{"compound": "Hg3Nb2O2F8", "space_group": "Cm", "method": "r²SCAN+rVV10 with independent particles and HSE06's gap, where absorption reaches 1 per μm", "remark": "by direct transitions alone, 0.14 eV above the indirect gap", "photon energy at which the absorption coefficient reaches 1 μm⁻¹ [eV]": 2.16}
{"compound": "CdInGaSe4", "space_group": "I-4", "method": "r²SCAN+rVV10 with independent particles and r²SCAN+rVV10's gap, where absorption reaches 1 per μm", "photon energy at which the absorption coefficient reaches 1 μm⁻¹ [eV]": 1.42}
{"compound": "Br4Cl3F", "space_group": "Amm2", "method": "r²SCAN+rVV10 with independent particles and HSE06's gap, where absorption reaches 1 per μm", "remark": "by direct transitions alone, 0.18 eV above the indirect gap", "photon energy at which the absorption coefficient reaches 1 μm⁻¹ [eV]": 2.98}
{"compound": "Ba7Be2O6Te3", "space_group": "R-3m", "method": "r²SCAN with independent particles and HSE06's gap, where absorption reaches 1 per μm", "remark": "by direct transitions alone, 0.18 eV above the indirect gap", "photon energy at which the absorption coefficient reaches 1 μm⁻¹ [eV]": 3.47}
{"compound": "ordered AuBr0.5Cl0.5", "space_group": "Pmma", "system": "gap: HSE06, wavelength: 589, thickness: 500", "method": "r²SCAN+rVV10 with independent particles and HSE06's gap, where absorption reaches 1 per μm", "remark": "by direct transitions alone, 0.48 eV above the indirect gap", "photon energy at which the absorption coefficient reaches 1 μm⁻¹ [eV]": 3.02}
{"compound": "CaGa2P2", "space_group": "P63/mmc", "method": "r²SCAN with independent particles and HSE06's gap, where absorption reaches 1 per μm", "remark": "by direct transitions alone, 1.06 eV above the indirect gap", "photon energy at which the absorption coefficient reaches 1 μm⁻¹ [eV]": 1.82}
{"compound": "KP2N3F2", "space_group": "Pnc2", "system": "gap: HSE06, wavelength: 589, thickness: 500", "method": "r²SCAN with independent particles and HSE06's gap, where absorption reaches 1 per μm", "photon energy at which the absorption coefficient reaches 1 μm⁻¹ [eV]": 6.40}
{"compound": "CsIn3", "space_group": "I-4m2", "method": "r²SCAN with independent particles and r²SCAN's gap, where absorption reaches 1 per μm", "remark": "by direct transitions alone, 0.18 eV above the indirect gap", "photon energy at which the absorption coefficient reaches 1 μm⁻¹ [eV]": 0.33}